RPBE//rev-vdW-DF2 predicts that the decomposition of SiHBr2* to SiBr2* and H* on the Sc/Si-terminated (010) surface of ScSi indexed with c < a < b (remark: not checked against measurements; an adsorbate has partly split) has an energy of reaction with all species adsorbed separately of -0.20 eV.
RPBE//rev-vdW-DF2 gives the reaction Ni(CH3CH(CH2)CH3)Cl* + H* → NiCl* + CH3CH(CH3)CH3* on Al-terminated NiAl(100) (remark: this method puts whole depositions too far uphill) an energy of reaction with all species adsorbed separately of -0.09 eV.
r²SCAN+rVV10//rev-vdW-DF2 gives the elementary step *HCOOH → *HCOO + *H on Rh(211) in the presence of 1.7 adsorbed MeCp per nm² (slab area 1.78 × 10⁻¹⁴ cm² per cell) (remark: not checked against measurements; the layer has a lower arrangement that the search missed; the slab's lower magnetic state isn't used) an energy of reaction with all species adsorbed separately of -1.13 eV.
HSE06-D3(BJ)//r²SCAN+rVV10 gives the reaction Si2H6(g) → SiH3* + SiH3* (dissociative adsorption; SiH3 goes to the P atom and SiH3 to the In atom) at the two atoms of one dimer (bare In and bare P) on pristine mixed-dimer-terminated InP(001)-2×4 (slab model with a 2.77 nm² lateral cell) (remark: not checked against measurements; the path's product lies well above the lowest) a reaction energy ΔE, separated reactants → product of -0.20 eV.
RPBE//r²SCAN+rVV10 gives the reaction O-VO(OiPr)2* + O → O-VO(OiPr)(OCMe2)* + OH (hydrogen abstraction by a radical; following O-H* + VO(OiPr)3 → O-VO(OiPr)2* + iPrOH; the grafted V is bonded to one O of the surface) on α-cristobalite SiO2(101) with single silanols (one OH per surface Si) at 4.9 per nm² (slab model with a 1.63 nm² lateral cell) (remark: not checked against measurements) a net reaction energy including product desorption, from separated reactants to separated products of -1.00 eV.
RPBE//rev-vdW-DF2 gives the reaction Si3H8* → SiH3SiH2SiH2* + H* on Co/Si-terminated CoSi(100) precovered with 0.6 iPr-dad per nm² (1.56 nm² cell, iPr-dad: 1,4-diisopropyl-1,4-diazabutadiene) (remark: not checked against measurements; an adsorbate has partly split; an adsorbed state may be short-lived; it may split as it lands) an energy of reaction with all species adsorbed separately of -0.29 eV.
r²SCAN+rVV10 predicts that the etch step *TaO + *Cl → TaOCl(g) (the Ta is an adatom, and takes Cl from the terrace) on Ta(110) with a terrace Cl density of 4.9 per nm² (periodic surface cell, 1.23 nm² in area) (remark: not checked against measurements) has a reaction energy with the product kept adsorbed in its lowest-energy geometry found of -0.15 eV.
r²SCAN+rVV10 gives the etch step (*Si)2(*SiCl)SnCl + Cl2(g) → (*Si)2SnCl2 + *SiCl2 (Cl2 breaking the Sn-Si dimer bond; Sn in place of the reacting Si atom) on chlorine-passivated Si(100)-2×1 surface with one chlorine atom on each dimer atom (simulation box with 1.18 nm² in-plane area) (remark: not checked against measurements; other bonds change too; the product isn't quite the equation's) a ΔE (separated reactants → product) of -1.83 eV.
r²SCAN+rVV10//rev-vdW-DF2 predicts that the reaction NH2* + O* → NH* + OH* on Al-terminated Ni2Al3(10-11) (remark: not checked against measurements) has an energy of reaction with all species adsorbed separately of 0.73 eV.
rev-vdW-DF2 predicts that the reaction N2O* → NO* + N* on Ru(0001) precovered with 9.8 CO per nm² (1.02 nm² cell) (remark: not checked against measurements) has an energy of reaction with all species adsorbed separately of -1.67 eV.
rev-vdW-DF2 gives the surface reaction ZrHCl3* → ZrCl3* + H* on aluminum-terminated D023-ZrAl3(110) (remark: this method puts whole depositions too far uphill) an energy of reaction with all species adsorbed separately of 0.53 eV.
rev-vdW-DF2 predicts that the CHCN* fragmentation step giving CH* + CN* on a HfN(100) slab with an Hf/N mixed termination (remark: not checked against measurements) has an energy of reaction with all species adsorbed separately of 1.28 eV.
RPBE//rev-vdW-DF2 predicts that CH3CH(CH3)NC(CH2)NCH(CH3)CH3 loss from adsorbed Cu(CH3CH(CH3)NC(CH2)NCH(CH3)CH3) to give Cu* + CH3CH(CH3)NC(CH2)NCH(CH3)CH3* on Al/Cu-terminated η2-CuAl(001) (b < c < a setting) (remark: this method puts whole depositions too far uphill) has an energy of reaction with all species adsorbed separately of 0.14 eV.
RPBE//rev-vdW-DF2 gives SiIOCH3(ads) → SiOCH3(ads) + I(ads) on HfSi(210) (Si termination, b < c < a setting) (remark: not checked against measurements) an energy of reaction with all species adsorbed separately of -0.16 eV.
r²SCAN on r²SCAN+rVV10 geometries predicts that the reaction Si-Si + HBr → Si-Br + H-Si of one molecule with one Si-Si bond in hydrogenated amorphous silicon, with 10% H (modelled as H12Si108) (mean over 3 typical bonds) (remark: the same calculation in r2SCAN+rVV10 missed its lab check on reaction energies; a learned potential made the glass; some cells of the glass have a lower form; many such bonds gave no path; at some sites the attacked bond doesn't fully break) has an overall reaction energy from the free gas molecule and guest-free glass to the product (negative if downhill) of 1.98 eV.
r²SCAN+rVV10 predicts that the etch step ClF3(g) → ClF2 (on 1 O) + F (on 1 Zr) (ClF3 breaking its Cl-F bond) on bare monoclinic ZrO2(-111) (1.33 nm² cell) (remark: not checked against measurements) has a ΔE (separated reactants → product) of -1.64 eV and a lowest-energy-product ΔE for the same dissociation, from separated reactants, bonding may differ from the equation of -3.41 eV.
RPBE//r²SCAN+rVV10 predicts that the reaction TiCl4 → TiCl3* + Cl* (dissociative adsorption) on clean aluminum (111) surface (slab model with a 1.10 nm² lateral cell) (remark: not checked against measurements) has a reaction energy ΔE, separated reactants → product of 0.11 eV.
RPBE//rev-vdW-DF2 predicts that the AlH(CH3)I* → Al(CH3)I* + H* step on the (101) face of Al/Cu-terminated θ-CuAl2 (remark: this method puts whole depositions too far uphill) has an energy of reaction with all species adsorbed separately of -0.15 eV.
RPBE//rev-vdW-DF2 predicts that the reaction O2* → 2 O* on Ir(111) precovered with 7.8 CO per nm² (1.03 nm² cell) (remark: not checked against measurements) has an energy of reaction with all species adsorbed separately of -1.95 eV.
rev-vdW-DF2 predicts that the reaction Mo(HN(CH3)2)(N(CH3)2)3N* → Mo(N(CH3)2)3N* + HN(CH3)2* on Mo/N-terminated β-Mo2N(001) (remark: this method puts whole depositions too far uphill) has an energy of reaction with all species adsorbed separately of -1.65 eV.
r²SCAN+rVV10 predicts that the reaction Na-O + H2 → Na-H + H-O of one molecule with one Na-O bond in amorphous Na2Si2O5 network (on average for 2 bonds taken as representative) (remark: this method missed its lab check on reaction energies; a learned potential made the glass; the search is unsure in glasses with a metal; many such bonds gave no path; at some sites the attacked bond doesn't fully break; at some sites it includes a lasting rearrangement of the glass) has an overall reaction energy from the free gas molecule and guest-free glass to the product (negative if downhill) of 1.54 eV.
r²SCAN+rVV10 gives the reaction Te-O + NH3 → Te-NH2 + H-O of one molecule with one Te-O bond in amorphous TeO2 network (for cleavage of one 1.95 Å bond selected for a low transition-state energy, where the attacked Te has 4 O neighbors and the departing O has 2 Te neighbors, with an Te–O–Te angle of 134°) (remark: this method missed its lab check on reaction energies; a learned potential made the glass; other bonds change too) an overall reaction energy from the free gas molecule and guest-free glass to the product (negative if downhill) of 0.12 eV.
RPBE//r²SCAN+rVV10 gives the etch step COF2(g) → COF (on 1 Ga and 1 O) + F (on 2 Zn), with the surface's O-Ga and In-O formed (COF2 breaking its C-F bond) on amorphous InGaZnO4 (bare surface) (simulation box with 1.16 nm² in-plane area) (remark: not checked against measurements; one patch of a glass that a learned potential made) a ΔE (separated reactants → product) of -0.57 eV.
RPBE//rev-vdW-DF2 gives the reaction Pt(CH3)3(Cp)* → Pt(cyclo[CCHCHCHCH])(CH3)3* + H* on Pt(111) (remark: this method puts whole depositions too far uphill; an adsorbate's ring lies on the surface, and has nearly left its metal; a pose with a barely broken bond is lower) an energy of reaction with all species adsorbed separately of -0.66 eV.